Computed values

Sc₂CoCu in Fm-3m, #225 | r2SCAN+rVV10 | magnetic moment per atom: 0.00 Bohr magnetons per atom
Tb₃Mg₅Ni₄H₁₆ in R3, #146 | r²SCAN (remark: 4f moments left out) | magnetic moment per atom: 0.00 Bohr magnetons per atom
AgTa3S6 in P-62m | r2SCAN, for the best-conducting or the mean polarisation | energy ħω_pl of the lowest plasma resonance (highest-conductivity or mean polarisation): 1.04 eV
LaRh in P6₃/mmc, #194 | r²SCAN | ρ: 8.07 g cm⁻³ | crystal binding energy relative to isolated atoms: 5.21 eV atom⁻¹ | DOS at EF: 0.243 per eV per atom
NaLiSb₂O₆ in R3, #146 | r²SCAN | volume per atom: 11.0 Å^3/atom
vacancy-ordered double perovskite cesium chlorostannate in Fm-3m, #225 | r2SCAN+rVV10 | ΔHf: -1.88 eV atom⁻¹
CaBeGe in P-6m2, #187 | r2SCAN+rVV10 | ρ: 3.49 g cm⁻³ | E_hull (compound itself excluded from the hull): 35 meV/atom | crystal binding energy relative to isolated atoms: 3.88 eV atom⁻¹ | DOS at EF: 0.34 per eV per atom
Pb₂(CO₃)I₂ in P2₁/c, #14 | the Wannier-Mott model (on r2SCAN's masses and permittivity) | Eb (Wannier-Mott): 0.127 eV | a_exc (Wannier-Mott): 9.8 angstrom
lead metagermanate in R-3, #148 | HSE06 | computed Eg^dir: 4.57 eV | ρ: 6.20 g cm⁻³ | E_hull (compound itself excluded from the hull): 5 meV/atom; vs experimental value: PbGeO3 (phase not stated): density 6.54 g/cm³ (single crystal)
NaAlV₂O₇ in P2₁/c, #14 | r2SCAN, of the electrons alone, at long wavelengths | index of refraction: 1.819 | birefringence Δn: 0.078
AcGaO₃ in Pm-3m, #221 | HSE06 | ΔHf: -2.78 eV atom⁻¹
NaSrSb in Pnma, #62 | r2SCAN+rVV10 | mh* along the heaviest direction: 1.43 m₀ | splitting between the top two valence bands at the VBM: 0.00 eV | smallest vertical gap to the next band up among states near the conduction band edge: 0.00 eV | minimum splitting between the top two valence bands near the VBM: 0.00 eV | max(⟨me*⟩, ⟨mh*⟩): 0.68 m₀